Computed values

- HfZrCoNi (Amm2, No. 38): r2SCAN formation energy -0.37 eV per atom
- MnFeS3 (P21/m, No. 11): PBEsol formation energy -0.59 eV per atom
- Co8Sn (I4/mmm, No. 139): r2SCAN+rVV10 (remark: doubtful: it includes the strain energy of another functional's geometry) formation energy 0.06 eV per atom
- WPtAu (P4/nmm, No. 129): PET-OMat-S (machine-learned potential) formation energy -0.13 eV per atom
- Mg4IrNiIn2 (P-6m2): r2SCAN formation energy -0.26 eV per atom
- Sc3TeSe (P21/m, No. 11): PBEsol formation energy -1.14 eV per atom
- Mn3Co7 (P4/mmm, No. 123): PET-OMat-S (machine-learned potential) (remark: not the ground state) formation energy 0.02 eV per atom
- ordered MoSe1.6Te0.4 (Cm, No. 8): PET-MAD-S 1.6+D3(BJ) (machine-learned potential) formation energy -0.66 eV per atom
- Zr3Nb2MoN6 (P-6m2, No. 187): PET-OMAD-S (machine-learned potential) formation energy -1.46 eV per atom
- ordered Mo0.5W2.5Si (P-4m2, No. 115): r2SCAN formation energy -0.10 eV per atom
- Cu2Pd4AuSn (Amm2): LDA (remark: doubtful: it includes the strain energy of another functional's geometry) formation energy -0.24 eV per atom
- HfTiIr2Ni4Ge4 (I4mm, No. 107): BLYP (remark: doubtful: it includes the strain energy of another functional's geometry) formation energy -0.22 eV per atom
- Cs2BaCdHgS4 (Cm, No. 8): r2SCAN formation energy -1.28 eV per atom
- CsAlH2 (Cmcm, No. 63): PBEsol formation energy -0.20 eV per atom
- CdSbI (P21/m, No. 11), two-dimensional crystal, number of layers: 1: r2SCAN+D3(BJ) formation energy -0.43 eV per atom
- HfV3C4 (R-3m, No. 166): r2SCAN+SOC (remark: doubtful: it includes the strain energy of another functional's geometry) formation energy -0.65 eV per atom
- Sc4IrCoNi2 (R-3m): MACE-MPA-0 (machine-learned potential) formation energy -0.61 eV per atom
- Hf3Au2CuAl3 (P-62m, No. 189): HSE06 (remark: doubtful: it includes the strain energy of another functional's geometry) formation energy -0.54 eV per atom
- Hf5ZrZn2O2 (Amm2, No. 38): r2SCAN formation energy -1.25 eV per atom
- Sc5Co4Pd (P4/mmm): vdW-DF2 (remark: doubtful: it includes the strain energy of another functional's geometry) formation energy -0.51 eV per atom
- Se3S5 (P1, No. 1): rev-vdW-DF2 formation energy -0.02 eV per atom
- MnFe4Ni15 (P4/mmm): HSE06 formation energy -0.26 eV per atom
- In3Au (Fm-3m, No. 225): PET-OMAD-S (machine-learned potential) formation energy 0.00 eV per atom
- Cs4CrSe2S2 (C2, No. 5): vdW-DF2 (remark: doubtful: it includes the strain energy of another functional's geometry) formation energy -1.18 eV per atom
- Mg3Pd (P63/mmc): r2SCAN+SOC (remark: doubtful: it includes the strain energy of another functional's geometry) formation energy -0.39 eV per atom
- ScZnSn (Pnma, No. 62): r2SCAN+D3(BJ)-ATM formation energy -0.50 eV per atom
- CaPdIn2 (Cmcm, No. 63): r2SCAN formation energy -0.72 eV per atom
- Mg3ZnAl (C2/m, No. 12): PBEsol formation energy 0.02 eV per atom
- Ba3Mg2 (P4/mmm): PBEsol formation energy -0.05 eV per atom
- PtAg3 (P-6m2, No. 187): r2SCAN+D3(BJ)-ATM+SOC formation energy -0.02 eV per atom
- Fr2MgS2 (Ibam, No. 72): r2SCAN formation energy -1.46 eV per atom
- Ba2LiAgHfS5 (P-1): r2SCAN (remark: doubtful: it includes the strain energy of another functional's geometry) formation energy -1.80 eV per atom